DFT results

- Li7O2Cl3 in I4/mmm: MACE-MPA-0 (machine-learned potential) elastic modulus C44 26.12 GPa, VRH Poisson's ratio 0.252, longitudinal wave speed cL in a polycrystal 6.717 km s⁻¹, polycrystalline transverse sound velocity 3.870 km s⁻¹, Debye characteristic temperature from elastic data 542.7 K
- ordered K0.5Na0.5CuSe in P-3m1, biaxial ε∥ = -3%, (0001) plane: HSE06 (remark: without LO-TO splitting) highest optical phonon frequency at Γ 237 cm^-1
- ScRh2NiB in P4/mmm, +1.5% biaxial strain in the (110) plane: HSE06 theoretical VBM–CBM gap 0.00 eV
- TiTa2Si6 (titanium tantalum silicide) in C222: r2SCAN EPC constant λ 0.251, electron mean free path at 300 K 18.55 nm